DFT results

With r2SCAN+U+rVV10, we obtain for Ni(UO₂)₂(AsO₄)₂·12H₂O (space group #2) a fully spin-polarised energy range at the top of the valence band of 0.22 eV and an opposite-spin CBM relative to the overall CBM of 0.00 eV.
With r2SCAN+U, we obtain for Bi2NiMnO6 (space group C2/c) a fully spin-polarised energy range at the top of the valence band of 0.08 eV and an opposite-spin CBM relative to the overall CBM of 1.20 eV.